## PbGa2Br8 in No. 12
r2SCAN results
electron effective mass for density of states calculations: 1.63 m_0
minimum directional electron effective mass: 0.54 m_0
largest principal value of the conduction-band effective mass tensor: 3.00 m_0
energy of the next band above the CBM at the same k-point, relative to the CBM: 0.55 eV
density of states effective mass of holes m_dh: 8.08 m_0
effective hole mass m_h* along the direction of smallest mass: 2.13 m_0

## SrGa4As4 in No. 164
HSE06 results
magnetic moment: 0.00 μB per atom

## DyCuIn2Te3 in R3m
r2SCAN results
atomic volume: 30.6 Å^3/atom

## MgIn2SnP4 in Pmn21
r²SCAN+rVV10 results
ΔE_f: -0.38 eV/atom